Simulation summary

Crystal & Symmetry & System & Theory & Remark & Formation enthalpy [eV per atom] & expt. \\
\hline
cubic RuNi$_{2}$Al & #225 & - & DFT (LDA) & - & -0.15 & - \\
trigonal MoSiC$_{2}$ & #156 & - & PET-OMat-S (machine-learned potential) & - & 0.17 & - \\
tetragonal AlTiCN & #123 & - & DFT-PBEsol & doubtful: it includes the strain energy of another functional's geometry & -0.97 & - \\
orthorhombic ordered WSe$_{1.5}$Te$_{0.5}$ & #44 & ordered, space group Imm2, 36% unlike pairs & rVV10 & - & -0.32 & - \\
orthorhombic ordered TiMoGe$_{1.5}$Si$_{2.5}$ & #38 & - & revTPSS & doubtful: it includes the strain energy of another functional's geometry & -0.51 & - \\
hexagonal BeGeN$_{2}$ & #187 & - & r2SCAN+D3(BJ) & doubtful: it includes the strain energy of another functional's geometry & 0.36 & - \\
tetragonal Pb$_{2}$TiTaO$_{6}$ & #87 & - & DFT-r2SCAN & doubtful: it includes the strain energy of another functional's geometry & -2.45 & - \\
tetragonal FeCo$_{2}$Ni & #123 & - & DFT (LDA) & doubtful: it includes the strain energy of another functional's geometry & 0.01 & - \\
Mn2O3 & R-3c & spins ferromagnetic & DFT-PBEsol & - & -1.65 & Mn2O3 (phase not stated): formation enthalpy -959 kJ/mol (298 K) \\
tetragonal AgFe$_{2}$BiO$_{4}$ & #129 & - & PBE+U & - & -1.25 & - \\
tetragonal ordered GeZr$_{0.5}$Ti$_{0.5}$O$_{3}$ & #107 & - & DFT (LDA) & - & -2.48 & - \\
rhombohedral Li$_{2}$Zn$_{2}$GaSb & #160 & - & vdW-DF & - & -0.27 & - \\
Ta2Mo2GeSi7 & P4mm & - & DFT-PBE & - & -0.40 & - \\
hexagonal HgInO$_{2}$ & #194 & - & MACE-MPA-0 (machine-learned potential) & - & -1.09 & - \\
rhombohedral Au$_{3}$AsS$_{3}$ & #161 & - & DFT-PBE & doubtful: it includes the strain energy of another functional's geometry & -0.04 & - \\
monoclinic Si$_{4}$GeCSn$_{2}$ & #6 & - & DFT-PBEsol & - & 0.29 & - \\
orthorhombic ordered Ga$_{0.6}$Al$_{0.4}$As$_{0.4}$Sb$_{0.6}$ & #44 & - & PET-MAD-S 1.6+D3(BJ) (machine-learned potential) & - & -0.30 & - \\
tetragonal Fe$_{4}$Co$_{3}$Ni & #123 & - & DFT-PBE & - & -0.04 & - \\
CdZnSSe & P3m1 & - & PBE+D3(BJ) & doubtful: it includes the strain energy of another functional's geometry & -0.61 & - \\
BaPbPI & Pmm2 & - & PBEsol+D3(BJ) & - & -0.64 & - \\
monoclinic ordered W$_{0.5}$Mo$_{0.5}$O$_{3}$ & #4 & - & DFT-PBEsol & - & -2.09 & - \\
tetragonal ordered Cs$_{0.5}$Rb$_{0.5}$PbF$_{3}$ & #123 & - & DFT-PBEsol & - & -2.46 & - \\
orthorhombic ZrTaSi$_{2}$ & #26 & - & DFT-PBEsol & - & -0.74 & - \\
rock-salt ZnTe & Fm-3m & - & DFT-PBEsol & - & -0.16 & ZnTe (F-43m): formation enthalpy -28.1 kcal/mol (298 K) \\